Simulation summary

formula & theory & remark & result \\
\hline
single Cu adatom on a pseudomorphic Cu overlayer one atomic layer thick on Ta(110) & r2SCAN+rVV10 & not checked against measurements; the search for paths was incomplete; the adatom is metastable, as it's lower once it enters or rearranges the surface; a saddle lies slightly off the traced path; the adatom is partly embedded, or the surface buckles under it; the added element's arrangement is assumed & hopping diffusion barrier in the easiest direction 0.105 eV; barrier for exchange with a surface atom 0.043 eV \\
a single Mo adatom on Cu(110) under 3% of biaxial compression & RPBE & not checked against measurements; the adatom is metastable, as it's lower once it enters or rearranges the surface; the adatom is partly embedded, or the surface buckles under it & hopping diffusion barrier in the easiest direction 0.209 eV; hopping diffusion barrier in the second easiest direction 1.352 eV; barrier for exchange with a surface atom 0.056 eV \\
Ru adatom on a pseudomorphic monolayer of W on Ru(0001) & r2SCAN+rVV10 & not checked against measurements; the added element's arrangement is assumed & hopping diffusion barrier in the easiest direction 0.389 eV \\
a single W adatom on one layer of pseudomorphic Nb on Mo(110) & r2SCAN+rVV10 & not checked against measurements; the added element's arrangement is assumed & hopping diffusion barrier in the easiest direction 0.401 eV \\
single Mn adatom on monolayer MoS$_{2}$ & DFT-PBEsol & the same calculation in r2SCAN+rVV10 missed its lab check on barriers; assumes that the spin changes freely along the path; functionals disagree on its spin & hopping diffusion barrier in the easiest direction 0.654 eV \\
a single Mo adatom on W(110) with Ru in a quarter of its top layer & r2SCAN+rVV10 & not checked against measurements; the added element's arrangement is assumed & hopping diffusion barrier in the easiest direction 1.019 eV \\
single Cu atom adsorbed on the H-passivated Si(100)-2×1 surface with one H per dimer atom & rev-vdW-DF2 & the same calculation in r2SCAN+rVV10 missed its lab check on barriers; the adatom is metastable, as it's lower once it enters or rearranges the surface; it may sink or react before it hops & hopping diffusion barrier in the easiest direction 0.238 eV \\
Ta adatom on Co(0001) & RPBE & the same calculation in r2SCAN+rVV10 missed its lab check on barriers & hopping diffusion barrier in the easiest direction 0.279 eV \\
one Rh atom adsorbed on two epitaxial Rh monolayers constrained to the in-plane lattice of their Ir(111) substrate & DFT-PBEsol & not checked against measurements; functionals disagree on its spin; the added element's arrangement is assumed & hopping diffusion barrier in the easiest direction 0.258 eV \\